{"compound": "orthorhombic AgTaNbMo3", "space_group": "Cmm2", "method": "DFT-r2SCAN", "density [g/cm3]": 11.17, "mean nearest-neighbor separation [Å]": 2.746, "unit cell dimension a [Å]": 3.228, "b-axis lattice constant [Å]": 4.444, "c-axis length [Å]": 13.88, "mean Ag-site bond distance (CN = 14) [Å]": 2.992}
{"compound": "SrAg2S2", "space_group": "I41/amd", "system": "+1% uniaxial strain along [110]", "method": "LAK", "calculated Eg [eV]": 2.70}